Compound & Symmetry & Case & Theory & Remark & Result \\
\hline
single-layer MoS₂ with an amorphous HfO₂ overlayer & - & Mo atom (bonded to 5 S at 2.35 to 2.40 Å; 2.4 Å from the defect's centre; 3.0 Å into the monolayer MoS2 from the other interface) at an S vacancy (charge -1; spin moment 1 μB; 1.5 Å into the monolayer MoS2 from the interface) in a stack & r2SCAN ΔSCF on HSE06+D3(BJ) geometries & atoms' shifts narrowly missed their lab check; one small model of the interface; the mean of any spin-split line & Mo 3d core-level shift relative to the same atom in the defect-free structure -0.84 eV \\
tungstenite (WS₂) & P6₃/mmc & S monovacancy complexed with substitutional Mo on the W site, 2H polytype, at the measured lattice, charge 0, atom: Mo with 5 S at 2.37 to 2.40 Å and 2 W at 3.03 Å, part of the defect & HSE06 ΔSCF on r2SCAN geometries & such values missed their lab check, which had only other elements & ΔEB(Mo 3d) relative to Mo_W (q = 0) -0.07 eV \\